Calculated properties

thermal ALD of Ni on Ni(111) from Ni(iPr-dad)2, then HCHO (doses: 10 Pa for 2 s then 100 Pa for 10 s, with 5 s purges, iPr-dad: 1,4-diisopropyl-1,4-diazabutadiene) was studied in a mean-field microkinetic model on RPBE//rev-vdW-DF2 (worse than guessing on published processes) (remark: this model missed its lab check; the model has no sink for the precursor's carbon, so any that stays limits growth; no growth of Ni; that may be false, as this functional puts deposition too far uphill), where its net GPC (Ni, 200 °C) equals 0.00 atoms/nm², its net GPC (Ni, 300 °C) equals 0.00 atoms/nm² and its net GPC (Ni, 400 °C) equals 0.00 atoms/nm².
the Ni(dmap)2 → SiH₂Cl₂ thermal ALD cycle for NiSi on (010) NiSi terminated by both Ni and Si (axes b < a < c) (doses: 10 Pa for 2 s then 100 Pa for 10 s, with 5 s purges, dmap: 1-dimethylamino-2-propoxide) was studied in a mean-field microkinetic model on r2SCAN+rVV10//rev-vdW-DF2 (worse than guessing on published processes) (remark: this model missed its lab check; growth from the precursor alone may be false; the precursor already loosens a ligand as it lands; the model has no sink for the precursor's carbon, so any that stays limits growth; saturation is unsure, as dense layers rebuild the surface; unlimited, CVD-like growth from an endless supply of gas, off the film's composition, with solid C favoured; the amount may depend on the film's assumed reach), where its net GPC (Ni, 300 °C) equals 34 atoms/nm², its net GPC (Si, 300 °C) equals 50 atoms/nm², its net GPC (Ni, 400 °C) equals 54 atoms/nm² and its net GPC (Si, 400 °C) equals 85 atoms/nm².
the Ni(CH₂CHCH₂)₂/SiH₂Cl₂ thermal ALD process for Ni₂Si on Ni-terminated δ-Ni₂Si(100) (indexed with b < a < c) (doses: 10 Pa for 2 s then 100 Pa for 10 s, with 5 s purges) was studied in a mean-field microkinetic model on r2SCAN+rVV10//rev-vdW-DF2 (worse than guessing on published processes) (remark: this model missed its lab check; growth from the precursor alone may be false; the precursor already loosens a ligand as it lands; the model has no sink for the precursor's carbon, so any that stays limits growth; some by-products' volatility is assumed; unlimited, CVD-like growth from an endless supply of gas, off the film's composition, with solid C favoured; the amount may depend on the film's assumed reach), where its net GPC (Ni, 300 °C) equals 410 atoms/nm² and its net GPC (Si, 300 °C) equals 810 atoms/nm².
Within a mean-field microkinetic model on r2SCAN+rVV10//rev-vdW-DF2 (worse than guessing on published processes), thermal ALD of NiAl on Al/Ni-terminated NiAl(110) from Ni(CO)4, then AlH3(N(CH3)3) (doses: 10 Pa for 2 s then 100 Pa for 10 s, with 5 s purges) (remark: this model missed its lab check; growth from the precursor alone may be false; the model has no sink for the precursor's carbon, so any that stays limits growth; unlimited, CVD-like growth from an endless supply of gas, off the film's composition, with solid C favoured; the co-reactant alone keeps depositing its own metal) is found to have a net GPC (Ni, 200 °C) of 1300 atoms/nm².